Simulation summary

Mg2SiS4 [I-42m] / hybrid DFT (HSE06) / volume: 23.6 Å3/atom
Ti2B5 [R-3m] / DFT (r2SCAN) / volume: 8.2 Å3/atom